DFT results

Calculations on the bromine–thallium neutral-atom pair in isolation (in the lowest electronic state located) with scalar-relativistic r²SCAN yield an energy of the HOMO with the atoms 0.35 Å apart of -4.55 eV, an energy of the HOMO with the atoms 0.4 Å apart of -3.79 eV, an energy of the HOMO with the atoms 0.45 Å apart of -3.37 eV, an energy of the HOMO with the atoms 0.5 Å apart of -2.38 eV, an energy of the HOMO with the atoms 0.6 Å apart of -2.77 eV and an energy of the HOMO with the atoms 0.7 Å apart of -2.11 eV.
Calculations on the argon–cesium neutral-atom pair in isolation (in the lowest electronic state located) with scalar-relativistic r²SCAN yield an energy of the HOMO with the atoms 1.2 Å apart of -2.62 eV, an energy of the HOMO with the atoms 1.3 Å apart of -2.57 eV, an energy of the HOMO with the atoms 1.4 Å apart of -1.98 eV, an energy of the HOMO with the atoms 1.5 Å apart of -2.36 eV, an energy of the HOMO with the atoms 1.6 Å apart of -2.38 eV and an energy of the HOMO with the atoms 1.8 Å apart of -2.30 eV.
With scalar-relativistic r²SCAN, we obtain for the nitrogen–argon neutral-atom pair in isolation (in the lowest electronic state located) an energy of the HOMO with the atoms 0.8 Å apart of -3.71 eV, an energy of the HOMO with the atoms 0.9 Å apart of -3.86 eV, an energy of the HOMO with the atoms 1 Å apart of -4.08 eV, an energy of the HOMO with the atoms 1.1 Å apart of -4.29 eV, an energy of the HOMO with the atoms 1.2 Å apart of -4.44 eV and an energy of the HOMO with the atoms 1.3 Å apart of -4.54 eV.
Calculations on the neon–iridium neutral-atom pair in isolation (in the lowest electronic state located) with scalar-relativistic r²SCAN yield an energy of the HOMO with the atoms 2 Å apart of -5.28 eV, an energy of the HOMO with the atoms 2.2 Å apart of -5.23 eV, an energy of the HOMO with the atoms 2.4 Å apart of -5.22 eV, an energy of the HOMO with the atoms 2.6 Å apart of -5.21 eV and an energy of the HOMO with the atoms 2.8 Å apart of -5.21 eV.
With scalar-relativistic r²SCAN, we obtain for the aluminum–yttrium neutral-atom pair in isolation (in the lowest electronic state located) an energy of the HOMO with the atoms 0.2 Å apart of -1.50 eV, an energy of the HOMO with the atoms 0.25 Å apart of -5.47 eV, an energy of the HOMO with the atoms 0.3 Å apart of -5.49 eV, an energy of the HOMO with the atoms 0.35 Å apart of -4.57 eV, an energy of the HOMO with the atoms 0.4 Å apart of -3.83 eV and an energy of the HOMO with the atoms 0.45 Å apart of -3.16 eV.
Calculations on an isolated pair of neutral Li and Ti atoms (lowest electronic state found) with scalar-relativistic r²SCAN yield an energy of the HOMO with the atoms 0.07 Å apart of -3.44 eV, an energy of the HOMO with the atoms 0.1 Å apart of -3.75 eV, an energy of the HOMO with the atoms 0.125 Å apart of -3.19 eV, an energy of the HOMO with the atoms 0.15 Å apart of -3.73 eV, an energy of the HOMO with the atoms 0.2 Å apart of -3.96 eV and an energy of the HOMO with the atoms 0.25 Å apart of -3.89 eV.
With scalar-relativistic r²SCAN, we obtain for an isolated pair of neutral Al and La atoms (lowest electronic state found) an energy of the HOMO with the atoms 2 Å apart of -3.19 eV, an energy of the HOMO with the atoms 2.2 Å apart of -2.95 eV and an energy of the HOMO with the atoms 2.4 Å apart of -3.36 eV.
With scalar-relativistic r²SCAN, we obtain for atomic Ni (isolated, charge 0) (lowest-energy spin-unrestricted solution found) (remark: depends on how its open shell is filled) a highest occupied orbital energy of -4.99 eV.
With scalar-relativistic r²SCAN, we obtain for an isolated Na⁰–Na⁰ atom pair (in the lowest electronic state located) an energy of the HOMO with the atoms 0.8 Å apart of -4.44 eV, an energy of the HOMO with the atoms 0.9 Å apart of -3.98 eV, an energy of the HOMO with the atoms 1 Å apart of -3.90 eV, an energy of the HOMO with the atoms 1.1 Å apart of -3.85 eV, an energy of the HOMO with the atoms 1.2 Å apart of -3.80 eV and an energy of the HOMO with the atoms 1.3 Å apart of -3.76 eV.
Calculations on an isolated pair of neutral As atoms (lowest electronic state found) with scalar-relativistic r²SCAN yield an energy of the HOMO with the atoms 2 Å apart of -7.00 eV.
With scalar-relativistic r²SCAN, we obtain for the aluminum–niobium neutral-atom pair in isolation (in the lowest electronic state located) an energy of the HOMO with the atoms 0.2 Å apart of -1.47 eV, an energy of the HOMO with the atoms 0.25 Å apart of -4.38 eV, an energy of the HOMO with the atoms 0.3 Å apart of -4.36 eV, an energy of the HOMO with the atoms 0.35 Å apart of -4.01 eV, an energy of the HOMO with the atoms 0.4 Å apart of -3.61 eV and an energy of the HOMO with the atoms 0.45 Å apart of -3.03 eV.
Calculations on an isolated pair of neutral Ru and W atoms (lowest electronic state found) with scalar-relativistic r²SCAN yield an energy of the HOMO with the atoms 0.8 Å apart of -4.70 eV, an energy of the HOMO with the atoms 0.9 Å apart of -4.53 eV, an energy of the HOMO with the atoms 1 Å apart of -4.39 eV, an energy of the HOMO with the atoms 1.1 Å apart of -4.26 eV, an energy of the HOMO with the atoms 1.2 Å apart of -3.53 eV and an energy of the HOMO with the atoms 1.3 Å apart of -3.67 eV.
Calculations on the manganese–rhenium neutral-atom pair in isolation (in the lowest electronic state located) with scalar-relativistic r²SCAN yield an energy of the HOMO with the atoms 2.2 Å apart of -4.05 eV.
With scalar-relativistic r²SCAN, we obtain for the zinc–bismuth neutral-atom pair in isolation (in the lowest electronic state located) an energy of the HOMO with the atoms 0.35 Å apart of -3.90 eV, an energy of the HOMO with the atoms 0.4 Å apart of -4.07 eV, an energy of the HOMO with the atoms 0.45 Å apart of -2.34 eV, an energy of the HOMO with the atoms 0.5 Å apart of -2.07 eV, an energy of the HOMO with the atoms 0.6 Å apart of -2.07 eV and an energy of the HOMO with the atoms 0.7 Å apart of -1.89 eV.
With scalar-relativistic r²SCAN, we obtain for the aluminum–iodine neutral-atom pair in isolation (in the lowest electronic state located) an energy of the HOMO with the atoms 0.6 Å apart of -3.64 eV, an energy of the HOMO with the atoms 0.7 Å apart of -3.12 eV, an energy of the HOMO with the atoms 0.8 Å apart of -3.00 eV, an energy of the HOMO with the atoms 0.9 Å apart of -3.02 eV, an energy of the HOMO with the atoms 1 Å apart of -3.09 eV and an energy of the HOMO with the atoms 1.1 Å apart of -3.22 eV.
Calculations on the titanium–ruthenium neutral-atom pair in isolation (in the lowest electronic state located) with scalar-relativistic r²SCAN yield an energy of the HOMO with the atoms 1.2 Å apart of -3.66 eV, an energy of the HOMO with the atoms 1.3 Å apart of -3.71 eV, an energy of the HOMO with the atoms 1.4 Å apart of -3.84 eV, an energy of the HOMO with the atoms 1.5 Å apart of -4.00 eV and an energy of the HOMO with the atoms 1.6 Å apart of -4.15 eV.
Calculations on the antimony–lead neutral-atom pair in isolation (in the lowest electronic state located) with scalar-relativistic r²SCAN yield an energy of the HOMO with the atoms 1.5 Å apart of -4.31 eV, an energy of the HOMO with the atoms 1.6 Å apart of -4.65 eV, an energy of the HOMO with the atoms 1.8 Å apart of -5.23 eV, an energy of the HOMO with the atoms 2 Å apart of -5.70 eV, an energy of the HOMO with the atoms 2.2 Å apart of -5.65 eV and an energy of the HOMO with the atoms 2.4 Å apart of -5.35 eV.
With scalar-relativistic r²SCAN, we obtain for the neon–chromium neutral-atom pair in isolation (in the lowest electronic state located) an energy of the HOMO with the atoms 2.6 Å apart of -3.68 eV and an energy of the HOMO with the atoms 2.8 Å apart of -3.73 eV.
With scalar-relativistic r²SCAN, we obtain for an isolated pair of neutral La and Hg atoms (lowest electronic state found) an energy of the HOMO with the atoms 2.6 Å apart of -3.34 eV, an energy of the HOMO with the atoms 2.8 Å apart of -3.37 eV and an energy of the HOMO with the atoms 3 Å apart of -3.40 eV.
With scalar-relativistic r²SCAN, we obtain for the zinc–iodine neutral-atom pair in isolation (in the lowest electronic state located) an energy of the HOMO with the atoms 2.2 Å apart of -5.42 eV and an energy of the HOMO with the atoms 2.4 Å apart of -5.73 eV.
With scalar-relativistic r²SCAN, we obtain for the carbon–krypton neutral-atom pair in isolation (in the lowest electronic state located) an energy of the HOMO with the atoms 0.4 Å apart of -3.47 eV, an energy of the HOMO with the atoms 0.45 Å apart of -3.27 eV, an energy of the HOMO with the atoms 0.5 Å apart of -3.23 eV, an energy of the HOMO with the atoms 0.6 Å apart of -3.08 eV, an energy of the HOMO with the atoms 0.7 Å apart of -3.86 eV and an energy of the HOMO with the atoms 0.8 Å apart of -4.48 eV.
Calculations on the gallium–krypton neutral-atom pair in isolation (in the lowest electronic state located) with scalar-relativistic r²SCAN yield an energy of the HOMO with the atoms 3.25 Å apart of -3.09 eV.
Calculations on an isolated pair of neutral Sr and Zr atoms (lowest electronic state found) with scalar-relativistic r²SCAN yield an energy of the HOMO with the atoms 0.7 Å apart of -4.40 eV, an energy of the HOMO with the atoms 0.8 Å apart of -4.14 eV, an energy of the HOMO with the atoms 0.9 Å apart of -4.18 eV, an energy of the HOMO with the atoms 1 Å apart of -4.62 eV, an energy of the HOMO with the atoms 1.1 Å apart of -4.30 eV and an energy of the HOMO with the atoms 1.2 Å apart of -3.96 eV.
With scalar-relativistic r²SCAN, we obtain for the strontium–osmium neutral-atom pair in isolation (in the lowest electronic state located) an energy of the HOMO with the atoms 1.4 Å apart of -4.61 eV, an energy of the HOMO with the atoms 1.5 Å apart of -3.92 eV, an energy of the HOMO with the atoms 1.6 Å apart of -3.40 eV, an energy of the HOMO with the atoms 1.8 Å apart of -3.47 eV, an energy of the HOMO with the atoms 2 Å apart of -3.51 eV and an energy of the HOMO with the atoms 2.2 Å apart of -3.07 eV.